compound; symmetry; system; theory; remark; top optical phonon [cm⁻¹]
Cs4Cu3Ag; Pmm2; +1% biaxial strain in the (001) plane; PBEsol; without LO-TO splitting; 219
Ca2PdZnP2; P-6m2; -; PBEsol; without LO-TO splitting; 337
MgHfNi2; No. 225; -; PBEsol; without LO-TO splitting; 303
CdPdNiIn; No. 216; -; SevenNet-l3i5 (machine-learned potential); without LO-TO splitting; 163
BaBe2As2; No. 139; -; MACE-MPA-0 (machine-learned potential); without LO-TO splitting; 544
Ba3Lu2O7; No. 139; +1% equibiaxial strain in (110); MACE-MPA-0 (machine-learned potential); without LO-TO splitting; 510
δ-AuSn; P63/mmc; -; r²SCAN; without LO-TO splitting; 158
Ti5MoCo4; No. 123; -1.5% equibiaxial strain in (110); MACE-MPA-0 (machine-learned potential); without LO-TO splitting; 321
hafnium monosilicide (HfSi); No. 225; -; PBEsol; without LO-TO splitting; 351
B4N2PAs; No. 156; -; r²SCAN; without LO-TO splitting; 1002
LaAg2Zn; No. 166; -; MACE-MPA-0 (machine-learned potential); without LO-TO splitting; 140
ordered InSe2.5S0.5; No. 1; -; PET-OMAD-S+D3(BJ) (machine-learned potential); without LO-TO splitting; 303